First-principles data

Crystal	Space group	System	Functional	Remark	Isotropic ²⁵Mg hyperfine coupling a [MHz]	Axial ²⁵Mg hyperfine coupling b (A∥ = a + 2b) [MHz]
cubic magnesium oxide	Fm-3m	Li_Mg-Sc_Mg, charge +1, spin 1/2, about Cs symmetry, nucleus: Mg with 6 O at 2.01 to 2.21 Å, 2.21 Å from the atom with the most spin	PBEsol on HSE06 geometries	HSE06, which gave the structure, may spread the hole too far; the isotropic part lacks core polarization	2.30	-0.34